{"compound": "TaWCo4", "space_group": "P-3m1", "method": "EV93", "density of states N(E) averaged over approximately EF ± 0.4 eV [states/eV per atom]": 1.466}
{"compound": "CuRh₆Mg₅", "space_group": "No. 12", "method": "PBEsol", "density of states N(E) averaged over approximately EF ± 0.4 eV [states/eV per atom]": 0.923}
{"compound": "ZnCu₆ (101̄1)", "space_group": "No. 148", "system": "8.5 Å thick film", "method": "LDA", "density of states N(E) averaged over approximately EF ± 0.2 eV [states/eV per atom]": 0.338}
{"compound": "AlCuV", "space_group": "No. 129", "method": "PBEsol", "compression modulus [GPa]": 152}
{"compound": "CdK₂CsF₅ (010)", "space_group": "No. 71", "system": "9.6 Å thick film", "method": "PBEsol", "electron affinity (EA) [eV]": 3.20}
{"compound": "Y4Mn3Re3Ni2Si8", "space_group": "I-42m", "method": "HSE06", "calculated bandgap [eV]": 0.00}
{"compound": "Ba2CaNbO6", "space_group": "C2/m", "system": "(010) surface, 5.9 Å film", "method": "MACE-MPA-0 (machine-learned potential)", "surface energy per unit area [J m⁻²]": 0.85}
{"compound": "CoIr₂Ru₂ (112̄0)", "space_group": "No. 160", "system": "6.7 Å thick film", "method": "r2SCAN", "remark": "doubtful", "net magnetization [μB/atom]": 0.44}
{"compound": "RhAg₂Cl₆", "space_group": "No. 148", "method": "PBEsol", "density of states N(E) averaged over approximately EF ± 0.4 eV [states/eV per atom]": 0.879}
{"compound": "AgRh₃Ca₂O₈", "space_group": "No. 160", "system": "neutral V_O defect (next to 1 Ca, 3 O and 3 Rh), 56-atom cell, chemical potentials of the pure elements", "method": "r2SCAN+D3(BJ)-ATM", "ΔEf [eV]": 3.42}
{"compound": "PdSr₂Ba₆", "space_group": "No. 225", "system": "neutral Nᵢ defect, 36-atom cell, chemical potentials of the pure elements", "method": "PBEsol", "remark": "doubtful", "ΔEf [eV]": -1.05}
{"compound": "Zn₇Pd₂Zr₃", "space_group": "No. 12", "system": "W_Zr defect (15-fold site), substituted fraction x = 1/9", "method": "PET-OMAD-S (machine-learned potential)", "energy of substitution [eV]": 1.37}